Calculations on Ag₂Y₃La [P4/mmm, No. 123] with HSE06 (remark: doubtful: it includes the strain energy of another functional's geometry) yield a ΔH_f of -0.2 eV atom⁻¹.